First-principles data

1. m-HfO<sub>2</sub>, Sc<sub>Hf</sub>–S<sub>O</sub> center: PBE0 (remark: the host may rearrange around S_O–Sc_Hf(+7); S_O–Sc_Hf(+7) may not be converged; S_O–Sc_Hf(+5) may not be converged; a level of S_O–Sc_Hf may be missing) transition level above valence band (+7/+5) 0.95 eV
2. cubic Al<sub>4</sub>Sb<sub>3</sub>As (space group P-43m, No. 215), point defect O<sub>Sb</sub>: r2SCAN+rVV10 with HSE06 band edges (remark: further charges may be stable) transition level above valence band (+1/-1) 0.64 eV, transition level below conduction band (+1/-1) 0.77 eV
3. orthorhombic InAsS<sub>3</sub> (space group Pnma, No. 62), point defect Ge<sub>As</sub>: r2SCAN+rVV10 with HSE06 band edges (remark: further charges may be stable) transition level above valence band (+1/-1) 0.73 eV, transition level below conduction band (+1/-1) 0.92 eV
4. alpha-Al2O3 (space group R-3c), Ca on Al's site next to a vacancy of Al: HSE (remark: Ca_Al–v_Al(+2) can rearrange into a lower defect; the host may rearrange around Ca_Al–v_Al(+2); Ca_Al–v_Al(+1) can rearrange into a lower defect; a lower state of Ca_Al–v_Al(+1) may be missing; Ca_Al–v_Al can rearrange into a lower defect) transition level above valence band (+2/+1) 0.36 eV, transition level below conduction band (+2/+1) 7.75 eV
5. orthorhombic AgHg<sub>2</sub>BS<sub>4</sub> (space group Pmn2<sub>1</sub>, No. 31), point defect F<sub>S</sub>, Wyckoff 4b, (x, y, z) = (0.21, 0.68, 0.58): r2SCAN with HSE06 band edges transition level above valence band (+1/-1) 1.12 eV, transition level below conduction band (+1/-1) 0.52 eV
6. triclinic K<sub>2</sub>ZnSb(SH)S<sub>3</sub> (space group P-1, No. 2), point defect F<sub>S</sub>, lattice site 2i, frac. coords [0.22, 0.61, 0.95]: HSE transition level above valence band (+1/-1) 2.20 eV, transition level below conduction band (+1/-1) 1.49 eV
7. orthorhombic CaMgGe (space group Pnma, No. 62), point defect Al<sub>Mg</sub>: r2SCAN with HSE06 band edges (remark: further charges may be stable) transition level above valence band (+1/0) 0.28 eV, transition level below conduction band (+1/0) 0.01 eV
8. 4H-Ge, point defect Sb<sub>Ge</sub>, 4f position, fractional coordinates 1/3, 2/3, 0.16: HSE transition level above valence band (+1/0) 0.57 eV, transition level below conduction band (+1/0) 0.00 eV; vs experiment: Ge (Fd-3m): defect level below the conduction band 9.6 meV (for Sb, donor ground state); Ge (diamond, Fd-3m): defect level below the conduction band 0.01 eV (for Sb, shallow donor)
9. GeAs2O4 (space group P21/c, no. 14), erbium atom occupying a germanium lattice site: HSE (remark: 4f levels left out) transition level above valence band (+1/0) 2.30 eV, transition level below conduction band (+1/0) 1.68 eV, transition level above valence band (0/-1) 2.42 eV, transition level below conduction band (0/-1) 1.56 eV
10. cubic HgCd<sub>3</sub>S<sub>4</sub> (space group P-43m, No. 215), point defect In<sub>Cd</sub>: DD-RSH-CAM transition level above valence band (+1/0) 2.10 eV, transition level below conduction band (+1/0) 0.01 eV
11. tetragonal ZnGa<sub>2</sub>S<sub>4</sub> (space group P-42m, No. 111), point defect Al<sub>Zn</sub>: HSE transition level above valence band (+1/0) 3.13 eV, transition level below conduction band (+1/0) 0.04 eV
12. monoclinic NaZnPO<sub>4</sub> (space group P2<sub>1</sub>/c, No. 14), point defect Al<sub>Zn</sub>: r2SCAN with HSE06 band edges transition level above valence band (+1/-1) 5.44 eV, transition level below conduction band (+1/-1) 0.43 eV